Computed values

Task: estimate the r2SCAN meta-GGA result for interstitial O near the interface of amorphous Al2O3 on amorphous InGa3Zn2O8 (0.8 Å into the amorphous InGa3Zn2O8 from interface 1, bonded to 1 O + 1 Zn at charge +1, bonded to 1 Al + 1 Ga + 1 Zn at charge -2) (remark: one site in one model; the glass itself may hold the carrier; includes a wider rearrangement of the stack; the defect moves or rebonds away from this site; not converged with the cell's size; its depth differs with its charge; the same calculation in HSE06 missed its lab check).
Answer: thermodynamic charge-state transition energy (0/-2) measured from the valence band top of amorphous InGa3Zn2O8 1.12 eV

Q: What does rev-vdW-DF2 give for HCOOH* dissociation into CHOH* + O* on the Mo(321) surface at an acac coverage of 1.8 nm⁻² (1.67 nm² cell, acac: acetylacetonate) (remark: this method missed its lab check on clean surfaces' barriers; the layer has a lower arrangement that the search missed; any barrier to entering the layer is left out)?
A: The transition-state energy relative to the gas-phase reactant is -1.17 eV.

Q: What does r2SCAN meta-GGA give for Pca2₁ ZrO2 with 6.25% Ce on the cation sites (epitaxially strained to the (001) plane of the polar phase at +3% biaxial strain, in its own lowest-energy orientation, single Zr30Ce2O64 SQS) (remark: not checked against measurements)?
A: The total energy difference with respect to the Pca2_1 ferroelectric film is -19.5 meV per formula unit.

Q: What does one-shot HSE06 on r2SCAN+rVV10 orbitals and geometries give for a substrate-free ZrO2 film with a thickness of 6 cation layers, cut parallel to the (001) plane of the polar Pca21 crystal (polarization along the c axis, 1×2 cell, 2 added OH⁻ ions on the positive face and 2 added H⁺ ions on the negative face, 1 La_Zr with 1 F_O in the 53 Å² cell, dopants in the middle layers) (remark: not checked against measurements; sensitive to the arrangement of H; the k-mesh can miss a band edge)?
A: The surface ionization energy at the positive end of the polarization is 7.58 eV, the ionization energy of the negative polar surface is 7.70 eV, the electron affinity of the positive polar surface is 2.39 eV, the depth of the conduction band minimum below the vacuum level of the negative polar face is 2.51 eV and the computed Eg (counting any surface states) is 5.19 eV.

Task: estimate the optB88-vdW//rev-vdW-DF2 result for the CHCC adsorbate on the Hf/N-terminated HfN(100) facet (remark: the same calculation in rev-vdW-DF2 missed its lab check).
Answer: E_f (vs. CH4(g), H2(g)) 4.33 eV

Q: What does rev-vdW-DF2 give for acetylacetonate adsorbates on iridium (100) (1.19 nm² cell, acac: acetylacetonate) (remark: not checked against measurements; at best metastable in rev-vdW-DF2; lies above a mixture of thinner and denser layers in rev-vdW-DF2)?
A: The adlayer energy of formation normalized per adsorbate, 4.2 adsorbates per nm², reference gases CH4, H2O and H2 is 4.84 eV.

Q: What does ωB97X-D3(BJ) give for the gas-phase reaction Hf(CH3)2Cp2 + Si(OH)3(Si(OH)3) → Hf(Si(OH)3)(CH3)2Cp + Si(OH)3(cyclo[CHCHCHCHCH]) (second reactant: a molecular model of an oxygen vacancy, which is an Si-Si bond; surface modeled: silica)?
A: The new Si–C bond length in the second product is 1.88 Å, the Mayer bond order between the newly bonded Si and C atoms in the second product is 0.95 and the Hirshfeld atomic charge of Si in the second reaction product is 0.52 e.

Task: estimate the transition-state theory on r2SCAN+rVV10 result for the reaction CoCp(CO)2 → Co(C5H5)(CO)* + CO* (dissociative adsorption) on bare Nb(110) (1.23 nm² cell) (remark: this method missed its lab check on barriers; a higher saddle may lie on the way).
Answer: log10 of the rate constant in s⁻¹ from the adsorbed state at 100 °C 4.8, log10 of the rate constant in s⁻¹ from the adsorbed state at 200 °C 6.6, log10 of the rate constant in s⁻¹ from the adsorbed state at 300 °C 7.7 and log10 of the rate constant in s⁻¹ from the adsorbed state at 400 °C 8.5

Task: estimate the optB86b-vdW on r2SCAN geometries result for Sb diffusing by the vacancy mechanism in AlTa2C (space group #194) (on the Al sublattice, in a pair with one Al vacancy) (remark: not checked against measurements).
Answer: vacancy–solute binding energy, positive for attraction 0.45 eV

Task: estimate the r2SCAN meta-GGA result for vacancy-assisted diffusion of substitutional S on O sites in anatase (titanium dioxide) (path: the lowest for long-range travel, charge +2) (remark: a rival form or path lies close; not checked against measurements).
Answer: Em(ΔV/V0 = -1.5%, hydrostatic strain) 2.078 eV, Em(ΔV/V0 = +1.5%, hydrostatic strain) 1.938 eV, Em at -2% biaxial (001) in-plane strain 1.878 eV, Em at +2% biaxial (001) in-plane strain 2.050 eV, activation energy for migration in the most favorable orientation, uniaxially stressed along [100] to -1% strain 1.933 eV and activation energy for migration in the most favorable orientation, uniaxially stressed along [100] to +1% strain 1.990 eV

Task: estimate the DFT (PBEsol) result for the rearranged defect originating from C_Ca in CaAl2 (space group #227) (remark: not checked against measurements; a host atom left its site as it relaxed).
Answer: relative formation energy of C (most stable site = 0) under extreme Al-rich conditions, at which a native defect forms at no energy cost 0.42 eV, relative formation energy of C (most stable site = 0) under extreme Ca-rich conditions, at which a native defect forms at no energy cost 2.43 eV and relative formation energy of C (most stable site = 0) at chemical potentials midway between the two limits 1.43 eV

Q: What does r2SCAN+rVV10 give for AlEt3 adsorbed on bare AlN(10-10) (adsorbed without dissociation, 1.08/nm²) (remark: partly dissociated, with a bond stretched by over 18%; at best metastable, as a reacted form is lower in r2SCAN+rVV10)?
A: The net atoms-in-molecules (Bader) charge on the adsorbate is -0.08 e and the adsorption-induced vacuum level shift is -0.53 eV.

Task: estimate the PBE0-D3(BJ)//ωB97X-D3(BJ) result for gaseous CoCp(C4H6) (name: (butadiene)(cyclopentadienyl)cobalt) (remark: not checked against measurements; the double hybrid and the other functionals disagree).
Answer: ionisation energy (vertical) 6.69 eV and IP_ad 6.35 eV

Task: estimate the HSE06 hybrid DFT result for the O-Ti pair (O_i–Ti_Zr) in m-zirconia (charge +1, spin 1/2, about C1 symmetry, nucleus: O with 3 Zr at 2.05 to 2.15 Å and 1 O at 2.36 Å, 2.36 Å from the atom with the most spin).
Answer: integrated p spin density inside the atomic PAW sphere 0.070 electrons

Q: What does r2SCAN meta-GGA give for a Zn atom (bonded to 4 O; to 3 O without the defect; 2.88 Å from the defect) at an O vacancy holding one H (charge -1; as H on metal; the missing O was bonded to 1 In and 3 Zn; nearest metals Zn at 1.7 Å, Zn at 1.9 Å, In at 2.1 Å, Zn at 2.6 Å and Zn at 2.9 Å) in a-InZnO (In:Zn = 1:5) (remark: such values missed their lab check; a learned potential made the glass; it may ionize in a larger cell; metals trap two of the electrons, and in HSE06 such forms are almost never as stable as charge +1)?
A: The zinc-67 quadrupolar coupling C_Q is 14.1 MHz and the quadrupole asymmetry parameter η is 0.64.

Q: What does HSE06 hybrid DFT give for Ni on Ge's site in alpha-GeSe (space group Pnma) (remark: this method missed its lab check on levels)?
A: The classical nonradiative multiphonon (NMP) barrier for electron capture in charge state 0 is 0.30 eV.

Q: What does ωB97M-V/C-PCM//B3LYP-D4 give for the transformation of HF plus Ti(OH)3(OSiF3) into SiF4 plus Ti(OH)4 under aqueous conditions (1 M in pure H2O, no dissociation, no explicit solvent waters) (remark: checked against only a few measurements)?
A: The Gibbs free energy of reaction at 25 °C is 6.6 kJ mol⁻¹.

Task: estimate the LAK on r2SCAN geometries result for an In atom (bonded to 6 O; 3.89 Å from the defect) at an O vacancy holding one H (charge -1; as H on metal; the missing O was bonded to 2 In and 2 Zn; nearest metals Zn at 1.8 Å, In at 1.8 Å, Zn at 2.3 Å, In at 2.3 Å and Zn at 3.3 Å) in amorphous In-Zn oxide (In:Zn = 2:1) (remark: such values missed their lab check, which had only other elements; a learned potential made the glass; the structure isn't a minimum in HSE06; it may ionize in a larger cell; metals trap two of the electrons, and in HSE06 such forms are almost never as stable as charge +1).
Answer: ¹¹⁵In NMR quadrupolar coupling parameter C_Q -157 MHz

Q: What does r2SCAN+rVV10 give for Ga+V co-substituted ZrO2 with the tetragonal P42/nmc structure (cation-site fractions: 9.38% Ga, 9.38% V) (fully relaxed, single Zr26Ga3V3O64 SQS) (remark: the tetragonal cell is distorted, and is tetragonal only on average)?
A: The volume/cation is 33.53 Å3.

Q: What does ωB97M-V/SMD//B3LYP-D4 give for the first transition state in the aqueous oxidation of the Si-Si bond of SiHF-Si on an edge of a ten-atom cage cut from silicon and capped with H, as on a (100) face (a cluster model of silicon) by H2SO5 (3 further explicit waters, etchant at 1 mol/L, its parts already together, multistep oxidation; at this point: Si-O forms and H transfer)?
A: The WBI of the Si–Si bond to the leaving group is 0.94, the IAO-derived charge of the silicon center is 0.77 e, the intrinsic atomic orbital (IAO) charge of the departing silicon is 0.01 e and the Wiberg index for the partially formed Si-O bond is 0.48.

Task: estimate the r2SCAN meta-GGA result for a Ga atom (bonded to 4 O; 3.59 Å from the defect) at interstitial H (charge +1; as a hydroxyl; nearest metals Zn at 2.3 Å, Zn at 2.4 Å, Zn at 2.4 Å, Zn at 2.6 Å and Ga at 3.6 Å) in a-GaZnO (Ga:Zn = 1:1) (remark: such values missed their lab check; a learned potential made the glass).
Answer: ⁷¹Ga quadrupole coupling constant (C_Q) -26.6 MHz and quadrupole asymmetry parameter η 0.43

Q: What does harmonic transition-state theory on r2SCAN+rVV10//rev-vdW-DF2 give for the surface reaction N2H4(ads) → 2 NH2(ads) on Ru(10-15) with NH preadsorbed at a coverage of 8.9 nm⁻² (supercell area of 1.35 nm²) (remark: the same calculation in rev-vdW-DF2 missed its lab check on clean surfaces' barriers; the layer rearranges into a higher form than its reference, and a lower one may exist)?
A: The log10 of the forward rate coefficient in s⁻¹ at 200 °C is 5.8, the log10 of the forward rate coefficient in s⁻¹ at 300 °C is 7.0, the log10 of the forward rate coefficient in s⁻¹ at 400 °C is 7.9 and the log10 of the reverse rate coefficient in s⁻¹ per surface site at 300 °C, for unit coverages of the reacting species is -13.8.

Q: What does ωB97M-V//r2SCAN+rVV10 give for adsorbed W(CO)6 on a bare monoclinic HfO2 (001) surface (adsorbed without dissociation, 0.95/nm²) (remark: not checked against measurements; the surface is metastable, as it has a lower form; a bond of the surface opens)?
A: The E_slab+ads − E_slab − E_ads,free is -2.23 eV.

Task: estimate the TASK on r2SCAN geometries result for Re-doped InGaZnO4 (R3m, 11.1% of Zn sites substituted, 1.4×10²¹ cm⁻³) (crystal whose Ga and Zn sit in distinct layers, charge-neutral dopants in a periodic supercell, lattice of the undoped host from r2SCAN, local symmetry 1, spin-orbit omitted) (remark: not checked against measurements; another form is close in energy, and other methods may prefer it).
Answer: EF − EC 1.180 eV

Q: What does r2SCAN ΔSCF on r2SCAN+rVV10 geometries give for an Al atom (in CH3AlCl; bonded to C and Cl, and to Ge of the surface) of reacted AlMe2Cl (split into CH3AlCl (on Ge and Si) and CH3 (on Si)) on bare Si0.5Ge0.5(100), with buckled dimers (p(2×2)) (coverage 0.82 per nm²) (remark: not checked against measurements; one random arrangement of the alloy; other products may be lower)?
A: The Al 2p3/2 binding energy shift relative to Al bonded to 2 C and Cl in gas-phase AlMe2Cl is -1.22 eV, the initial-state part of the Al 2p3/2 binding-energy shift relative to Al bonded to 2 C and Cl in gas-phase AlMe2Cl is 1.62 eV and the Al 2p3/2 core-level shift, final-state (screening) term, referenced to Al bound to 2 C and Cl in gaseous Al(CH3)2Cl is -2.84 eV.

Q: What does HSE06 on r2SCAN geometries give for a Ga atom (bonded to 4 O; 2.37 Å from the defect) at interstitial H (charge -1; as a hydroxyl; nearest metals Ga at 2.4 Å, Zn at 2.4 Å, Zn at 2.8 Å, Zn at 3.0 Å and Zn at 3.1 Å) in a-GaZnO (Ga:Zn = 1:5) (remark: such values missed their lab check; a learned potential made the glass; metals trap two of the electrons, and in HSE06 such forms are almost never as stable as charge +1; includes a lasting rearrangement of the glass)?
A: The ⁷¹Ga quadrupole coupling constant (C_Q) is -6.1 MHz.

Q: What does LAK on r2SCAN geometries give for a Ga atom (bonded to 4 O; 3.21 Å from the defect) at an O vacancy holding one H (charge +1; as H on metal; the missing O was bonded to 3 Ga; nearest metals Ga at 1.6 Å, Ga at 1.9 Å, Ga at 3.0 Å, Ga at 3.2 Å and Ga at 3.6 Å) in amorphous Ga-Zn oxide (Ga:Zn = 5:1) (remark: such values missed their lab check; a learned potential made the glass; includes a lasting rearrangement of the glass)?
A: The ⁷¹Ga quadrupole coupling constant (C_Q) is 12.6 MHz.

Task: estimate the r2SCAN+rVV10//rev-vdW-DF2 result for the reaction Ti(N(CH3)2)3(Cp)* → Ti(N(CH3)2)3* + (Cp)* on Si-terminated C54-TiSi2(111) precovered with 7.7 CH3 per nm² (1.82 nm² cell) (remark: the same calculation in rev-vdW-DF2 missed its lab check on clean surfaces' barriers; the surface itself rearranges; only an estimate, as no saddle converged; it binds differently on the clean surface).
Answer: ΔEa,app (covered − clean), with gas-phase reference states 1.65 eV

Task: estimate the r2SCAN meta-GGA result for an excess Sn atom in non-crystalline Ta2O5 (q = +3, average of the lowest-energy sites of the cells) (remark: a learned potential made the glass).
Answer: Bader effective charge of Sn, positive for electron loss 2.04 e and net spin moment 1 μ_B

Q: What does HSE06 on r2SCAN geometries give for an O atom (bonded to 3 In and 1 Zn; 3.74 Å from the defect) at interstitial H (charge +1; as a hydroxyl; nearest metals Zn at 2.2 Å, In at 2.6 Å, In at 2.7 Å, In at 2.7 Å and In at 2.9 Å) in a-InZnO (In:Zn = 1:1) (remark: such values missed their lab check; a learned potential made the glass)?
A: The ¹⁷O quadrupolar coupling constant C_Q is -3.29 MHz.

Q: What does rev-vdW-DF2 give for the AlH(CH3)2 adsorbate on the Al/Ru-terminated RuAl(110) facet (remark: this method missed its lab check; some starts fell apart, so it may be short-lived)?
A: The chemisorption or physisorption energy (negative if bound) is -2.81 eV and the ΔEf (vs. Al(s), CH4(g), H2(g)) is -1.02 eV.

Q: What does harmonic transition-state theory on optB88-vdW//rev-vdW-DF2 give for the reaction SiBr2Cl2* → SiBrCl2* + Br* on Si-terminated ZrSi2(021) (axes c < a < b) (remark: the same calculation in rev-vdW-DF2 missed its lab check on barriers; DFT didn't follow the whole path)?
A: The log10 of the forward rate coefficient in s⁻¹ at 200 °C is 10.1, the log10 of the forward rate coefficient in s⁻¹ at 300 °C is 10.5, the log10 of the forward rate coefficient in s⁻¹ at 400 °C is 10.8, the log10 of the reverse rate coefficient in s⁻¹ per surface site at 300 °C, for unit coverages of the reacting species is -4.9 and the log10 of the reaction probability per gas-surface collision at 300 °C is -1.9.